LAK with a full core hole on r2SCAN geometries predicts that an O atom (of a hydroxyl; neighbours Ga at 1.93 Å (which has 4 O), Zn at 2.13 Å (4 O), Zn at 2.19 Å (4 O); H at 0.993 Å; 0.99 Å from the defect) at interstitial H (charge +1; as a hydroxyl; nearest metals Zn at 2.4 Å, Ga at 2.5 Å, Zn at 2.6 Å, Ga at 2.6 Å and Zn at 2.8 Å) in amorphous Ga-Zn mixed oxide with a molar Ga-to-Zn ratio of 1:5 (1 eV smearing, energy calibration from the experimental ZnO peak position) (remark: such values missed their lab check; a learned potential made the glass) has an onset of the O K-edge absorption (where the cross-section reaches 0.25 Mb) of 534.24 eV, a centroid of the O K-edge absorption (over 528 to 548 eV) of 539.31 eV, a peak energy of the O K-edge absorption (1st of 2 peaks) of 538.8 eV and a peak energy of the O K-edge absorption (2nd of 2 peaks) of 546.7 eV.